According to DFT-r2SCAN, B5PAsSb3 in R3m (-0.75% biaxial strain in the (10-10) plane) (remark: without LO-TO splitting) has a maximum zone-center phonon frequency (no LO-TO splitting) of 766 1/cm.
At the MN15-L level, Ti3TaC2N2 in P4/mmm, no. 123 shows an electronic density of states near the Fermi level (within about 0.2 eV) of 0.319 states/eV per atom.
According to HSE06+D3(BJ), SbN2Se2 in C2/m, no. 12 has a computed band gap of 0.0 eV.
According to DFT-PBEsol, Cu2AgPS4 in Pmn2_1, no. 31 (biaxially strained by +1.6% in the (001) plane, cell otherwise fixed) (remark: doubtful) has an ε∞ (isotropic average) of 9.374 and a long-wavelength index of refraction (isotropic average) of 3.062.